Task: estimate the r2SCAN with a full core hole result for the mean spectrum of 8 random O atoms in InGaZnO4 quenched into the amorphous state at 3 K ps⁻¹ (no defects, quench #3, broadening = 1 eV, energy calibrated to expt. ZnO peak) (remark: not checked against measurements; a learned potential made the glass).
Answer: cross-section at the top of the only O K-edge NEXAFS peak 1.02 Mb